First-principles data

Within DFT-PBEsol, tetragonal Ag2LaSn2 in I4/mmm, no. 139 is found to have a density of states within about 0.2 eV of the Fermi level of 0.270 states/eV per atom, an elastic constant C11 of 110.2 GPa, an elastic constant C12 of 54.09 GPa, an elastic constant C13 of 64.82 GPa, an elastic constant C33 of 120.5 GPa and an elastic constant C44 of -10.92 GPa.
Within DFT-HSE06, SrAl2 in I41/amd (on the lattice of SrZn2) is found to have a density of states within about 0.2 eV of the Fermi level of 0.526 states/eV per atom.
Within DFT-r2SCAN, rhombohedral LaNbO6Sr2 in R-3, no. 148 is found to have a lowest optical phonon at the zone centre (negative if imaginary) of 63.80 cm⁻¹, a mean electronic relative permittivity of 4.280, a long-wavelength refractive index (mean over directions) of 2.069 and a birefringence (extraordinary less ordinary index) of -0.018.
Within PET-MAD-S 1.6 (machine-learned potential), HfZr4Ga in P4/mmm is found to have a volume of 21.7 Å³/atom.
Within HSE06+D3(BJ), tetragonal AsSiTe2Zr2 in P-4m2, no. 115 is found to have a calculated band gap of 0.00 eV.
BiNbO4 in C2/c was studied in DFT-HSE06, where its lowest optical phonon at the zone centre (negative if imaginary) equals 61.84 cm⁻¹.
Within GAM, PdTeI2 in P21/m (remark: doubtful: it includes the strain energy of another functional's geometry) is found to have an energy of formation of -0.19 eV/atom.
SiSn in P-6m2 (at 2 GPa) was studied in DFT-r2SCAN, where its lowest optical phonon at the zone centre (negative if imaginary) equals 47.64 cm⁻¹, its mean lattice thermal conductivity at 300 K equals 63.27 W/(m K), its lattice thermal conductivity across the c axis at 300 K equals 70.20 W/(m K), its lattice thermal conductivity along the c axis at 300 K equals 49.40 W/(m K) and its mean lattice thermal conductivity at 300 K with a single isotope of each element equals 74.37 W/(m K).